Q: What does ωB97X-D3(BJ) give for gas-phase SiH2Cl2 activation by RuCl4 through oxidative addition to yield Ru(SiH2Cl)Cl5 (remark: a ground state's spin is unsure)?
A: The q_Hirshfeld(Ru) in the first reactant is 0.51 e.